When the (111) surface plane of fluorite-type Al2Cu in #225 (thickness t = 9.9 Å) is calculated with MACE-MPA-0 (machine-learned potential), the surface energy is 1.14 J/m^2. When the (11-20) surface plane of trigonal NbAlN2 in #164 (thickness t = 5.8 Å) is calculated with GGA-PBEsol (remark: doubtful: it includes the strain energy of another functional's geometry), the surface energy is 2.80 J/m^2. We ran r²SCAN on the (10-10) surface plane of trigonal In3AsSb2 in #164 (thickness t = 3.5 Å) (remark: doubtful: it includes the strain energy of another functional's geometry) and found that its surface energy is 0.45 J/m^2. We ran GGA-PBE on the (001) surface plane of monoclinic HZO in #4 (thickness t = 10.4 Å) (remark: doubtful: it includes the strain energy of another functional's geometry) and found that its surface energy is 2.16 J/m^2. We ran GGA-PBEsol on the (100) surface plane of orthorhombic InGa2As3 in #44 (thickness t = 6.1 Å) and found that its surface energy is 0.66 J/m^2. We ran GGA-PBEsol on the (110) surface plane of orthorhombic TiNbCu4 in #38 (thickness t = 5.7 Å) and found that its surface energy is 2.20 J/m^2. When the (110) surface plane of tetragonal IrNiCuAl3 in #99 (thickness t = 6.3 Å) is calculated with SevenNet-0 (machine-learned potential), the surface energy is 1.32 J/m^2. When the (100) surface plane of orthorhombic KO3Cl in #62 (thickness t = 20.7 Å) is calculated with GGA-PBE, the surface energy is 0.07 J/m^2. When the (100) surface plane of monoclinic Ni2GeSi in #4 (thickness t = 4.6 Å) is calculated with SevenNet-0 (machine-learned potential), the surface energy is 0.48 J/m^2. When the (110) surface plane of rock-salt indium nitride (thickness t = 8.2 Å) is calculated with GGA-PBE, the surface energy is 1.50 J/m^2. We ran GGA-PBEsol on the (100) surface of rutile TiO2 in P42/mnm (4.6 Å film) and found that its surface energy is 0.77 J/m^2. Experimentally, TiO2 (rutile, P42/mnm) has a mean surface energy of 2.2 J/m² (calorimetry). We ran GGA-PBE on the (0001) surface plane of β-germanium nitride (thickness t = 4.6 Å) (remark: doubtful: it includes the strain energy of another functional's geometry) and found that its surface energy is 2.02 J/m^2. We ran r²SCAN on the (11-20) surface plane of rhombohedral RbCd4As3 in #166 (thickness t = 8.9 Å) (remark: doubtful: it includes the strain energy of another functional's geometry) and found that its surface energy is 0.42 J/m^2. When the (010) surface plane of orthorhombic WMo in #65 (thickness t = 11.1 Å) is calculated with GGA-PBE (remark: doubtful: it includes the strain energy of another functional's geometry), the surface energy is 3.10 J/m^2. When the (100) surface plane of orthorhombic SrSbBr in #43 (thickness t = 6.2 Å) is calculated with GGA-PBEsol (remark: doubtful: the cells may differ in a second way, such as a distortion that only some of them made, so their differences needn't come from the stated change), the surface energy is -0.29 J/m^2. We ran GGA-PBE on the (11-20) surface plane of trigonal InGaSb2 in #156 (thickness t = 8.9 Å) (remark: doubtful: it includes the strain energy of another functional's geometry) and found that its surface energy is 0.32 J/m^2.